Simulation summary

- Ca2Bi2O4IBr (Pm): r²SCAN50 (remark: doubtful: it includes the strain energy of another functional's geometry) mixing energy relative to CaBiO2I and CaBiO2Br in the Cmcm structure 3.967 meV/atom